DFT results

r²SCAN-D4//ωB97X-D3(BJ) run on dissociative attachment of an electron to an isolated NbF5(py) molecule to give NbF4(py) and an atomic fluorine anion, py: pyridine (remark: not checked against measurements) finished: 0 K thermochemical threshold energy = 2.28 eV
PBEsol on HSE06 geometries run on α-quartz SiO2 (P3221), Ge on Si's site next to interstitial Cu, charge +2, spin 1/2, about C1 symmetry, nucleus: O with 2 Si at 1.68 to 1.69 Å and 1 Cu at 1.90 Å, 1.9 Å from the atom with the most spin finished: ¹⁷O Fermi contact term = -23.9 MHz, anisotropic ¹⁷O hyperfine coupling constant b (A∥ = a + 2b) = -12.8 MHz, C_Q(¹⁷O) = 5.48 MHz, spin density integrated over the atom's Voronoi cell = 0.072 electrons
r²SCAN ΔSCF run on hexagonal La2O3 (P-3m1), Ge on La's site next to interstitial O, charge -1, on the O site with 4 La at 2.37 to 2.45 Å, atom: Ge with 4 O at 1.74 to 1.80 Å, part of the defect (remark: such values missed their lab check) finished: Ge 2p core-level shift with respect to Ge_La in the +1 charge state = -0.69 eV, Ge 2p BE shift due to initial-state effects, relative to the Ge-on-La defect at q = +1 = -0.67 eV, final-state contribution to the Ge 2p core-level shift relative to Ge on the La site in charge state +1 = -0.02 eV
DD-r²SCAN run on monoclinic hafnium(IV) oxide, In substituting for Hf next to an interstitial H atom, M_tot = 1 μ_B at q = -1, M_tot = 0 μ_B at q = -2, metastable state at q = -1 (remark: one charge is never the lowest (negative U); the pair isn't bound at some charges) finished: mass-weighted displacement ΔQ between charge states -1 and -2 = 3.67 amu^½ Å, largest shift in atomic position between the relaxed -1 and -2 charge states = 0.53 Å
DFT-r2SCAN run on amorphous In-Zn oxide (In:Zn = 1:2), O atom (bonded to 2 In and 2 Zn; 3.20 Å from the defect) at an O vacancy (charge +2; the missing O was bonded to 2 In and 1 Zn; nearest metals In at 2.1 Å, Zn at 2.2 Å, In at 2.3 Å, Zn at 2.6 Å and Zn at 3.2 Å) (remark: not checked against measurements; a learned potential made the glass; without the cell's charged background, about 0.2 eV higher per unit of positive charge; with the core hole its sign may differ) finished: initial-state O 1s binding energy relative to the average for oxygen in the defect-free film = -0.06 eV, initial-state O 1s core-level binding energy shift relative to the same atom in the defect-free structure = 0.40 eV
DD-PBE0 run on F on O's site in amorphous InGaZnO4 (cooled at 270 K/ps), at an O site originally bonded to Zn at 1.87 Å, Zn at 1.98 Å, In at 2.08 Å, In at 2.22 Å (remark: a learned potential made the glass; not checked against measurements; one site in one model) finished: incorporation energy of ½F2 into the O vacancy (initial charge 0, final charge +1, Fermi energy at the CBM, negative if exothermic) = -4.52 eV, incorporation energy of ½F2 into the O vacancy (initial charge +2, final charge +1, Fermi energy at the CBM, negative if exothermic) = -6.08 eV
LAK on r²SCAN geometries run on amorphous ternary oxide containing gallium and zinc in a mole ratio of 2 to 1, O atom (bonded to 2 Ga and 1 Zn; 3.30 Å from the defect) at interstitial H (charge +1; as a hydroxyl; nearest metals Ga at 2.5 Å, Ga at 2.6 Å, Ga at 2.7 Å, Zn at 2.9 Å and Ga at 2.9 Å) (remark: such values missed their lab check; a learned potential made the glass; includes a lasting rearrangement of the glass) finished: ¹⁷O QCC (C_Q) = 4.83 MHz
RPBE on rescaled r²SCAN geometries run on OsAl (Pm-3m), freestanding 0.96-nm-diameter nanowire oriented along the [111] direction, 28 atoms per unit cell, composition Al14Os14, T = 300 K, transport along the wire axis (remark: not checked against measurements; functionals differ widely on its moments) finished: ballistic electrical conductance for a chemical potential shift of -0.2 eV = 6.15 G₀, ballistic electrical conductance for a chemical potential shift of -0.1 eV = 6.66 G₀, ballistic electrical conductance for a chemical potential shift of +0.1 eV = 6.24 G₀, ballistic electrical conductance for a chemical potential shift of +0.2 eV = 5.03 G₀
ωB97X-D3(BJ) run on gas-phase oxidative-addition pathway from Mo(C6H6)(CO)2 + Si2H6 to Mo(C6H6)(SiH3)2(CO)2 (remark: the path may end in a higher isomer of the product) finished: Δ_rS(298 K, 1 bar) = -174.9 J/(mol K), change in zero-point energy on reaction = 10.4 kJ/mol
DFT-r2SCAN run on Si (elemental silicon) (Fd-3m), Zr interstitial at the interstitial-type Frank partial dislocation, Burgers vector 1/3⟨111⟩, line along ⟨110⟩, fault plane (111), core structure: 5/7 ring, with every atom fourfold, one defect per 15.4 Å of line finished: nearest-neighbor distance of Zr in bulk, q = +1 = 2.52 Å, net charge on the zirconium atom from Löwdin population analysis, for the bulk defect with total charge +1 = 0.15 e, local magnetic moment of Zr in the bulk host, charge state +1 (Hirshfeld partitioning) = 0.88 μB
PBEsol ΔSCF on r²SCAN+rVV10 geometries run on bare (110)-oriented tungsten surface, O atom (in C11H10Co2O5; bonded to C, and to W of the surface; one of 2 alike) of the adsorbed product of the step CCTBA → CO* + C11H10Co2O5* (CCTBA dissociates at its Co-C bond), adsorbate coverage of 0.88 per nm² (remark: not checked against measurements; the product may have lower forms) finished: ΔE_B(O 1s) + Φ(adsorbate-free surface), relative to gaseous Co2(CO)6(HC≡CtBu), O bonded to C = -3.67 eV
ωB97M-V/SMD//B3LYP-D4 run on the aqueous oxidation of the Si-Si bond of Si(SiH3)(OH)2-SiH3 (a cluster model of silicon) by HO2⁻, 2 further explicit waters, etchant at 1 mol/L, multistep oxidation (remark: this method missed its lab check; the change with temperature is unreliable) finished: activation free energy at 80 °C (largest rise from the reactants or any earlier minimum) = 24.7 kJ/mol, lg(k/s⁻¹) per bond from Eyring theory at 80 °C and c(etchant) = 1 mol/L = 9.2
HSE06 ΔSCF run on (001) silicon with Hf0.5Zr0.5O2 over an interlayer of SiO2, Hf atom (bonded to 5 O at 1.91 to 2.18 Å; 3.5 Å from the defect's centre; 2.8 Å into the amorphous Hf0.5Zr0.5O2 from the SiO2/Hf0.5Zr0.5O2 interface nearest the channel's lower face) at interstitial H (charge +1; 1.0 Å into the amorphous Hf0.5Zr0.5O2 from the SiO2/Hf0.5Zr0.5O2 interface nearest the channel's lower face) in a stack (remark: atoms' shifts narrowly missed their lab check; one small model of the interface; a final state kept from drawing electrons into an empty level; the frozen core made Hf's shifts 21% too large in test molecules) finished: ΔE_B(Hf 4f) referenced to the average line position inside the a-Hf0.5Zr0.5O2 layer without the defect = 0.24 eV
RPBE on rescaled r²SCAN geometries run on Co (cobalt metal) (Fm-3m), C_i-O_i defect pair, 108-site supercell, 2.58 Å separation, 2 shared host neighbours, C coordinated by 6 Co and O by 6 Co, antiparallel moments (remark: not checked against measurements) finished: E_b (positive if bound) = -0.138 eV
LAK on r²SCAN+rVV10 geometries run on γ-InSe (R3m) doped with Zn on 3.12% of the In sites (5.3×10²⁰ cm⁻³), bulk van der Waals crystal, ordered neutral dopants on the site next to 3 Se and 1 In in the layer's lower half along z, lattice fixed at undoped-host r2SCAN+rVV10 values, 3m site, without spin-orbit coupling (remark: not checked against measurements; another form is close in energy, and other methods may prefer it) finished: depth of E_F below the valence-band edge for rigid undoped-host bands with the same hole count = 0.310 eV, N(E_F) of the undoped host with rigid bands at the same hole concentration = 2.9e+21 per eV per cm³
DFT-PBEsol run on amorphous Si3N4 surface terminated with 4.3 NH2 and 4.3 NH groups per nm², band of the Hf-Cl stretch of Cl bonded to Hf (mixed with the Hf-N stretch of NH2 bonded to Hf and Si; one mode per cell) at the reacting site after the step N-H* + HfCl4 → N-HfCl3* + HCl, cell area 1.2 nm² (remark: one small patch, and a learned potential made the glass; the product may have lower forms) finished: d_avg of the bonds involved in the stretching mode = 2.335 Å